DFT results

Compound	System	Theory	Remark	Lower bound on log10 of the ratio of uptake rates, W(110) to Si3N4, at 150 °C	Lower bound on log10 of the ratio of uptake rates, W(110) to Si3N4, at 250 °C	Lower bound on log10 of the ratio of uptake rates, W(110) to Si3N4, at 350 °C	Upper bound for the uptake rate on W(110) relative to that on Si3N4, as log10, at 150 °C	Upper bound for the uptake rate on W(110) relative to that on Si3N4, as log10, at 250 °C	Upper bound for the uptake rate on W(110) relative to that on Si3N4, as log10, at 350 °C
pristine W(110) compared with an amorphous Si3N4 surface carrying 4.3 NH2 and 4.3 NH groups per nm²	initial uptake of HfCl4 after the inhibitor 1-hexene (100 Pa; a layer with a one-molecule gap in each cell wherever it stays), precursor supplied at 10 Pa	transition-state theory on optB88-vdW//r²SCAN+rVV10 (no better than guessing on published processes)	r2SCAN+rVV10 missed its lab check on sticking probabilities; first steps on ideal surfaces, not a film's selectivity; one patch of a glass that a learned potential made; the limits are for a further step that takes 1 s or no time; the slab has a lower form; this approach missed its lab check on selectivity; uptake on Si3N4 may be too high; uptake on W(110) is rough	-2.0	-5.1	-7.1	-0.2	-0.7	-1.2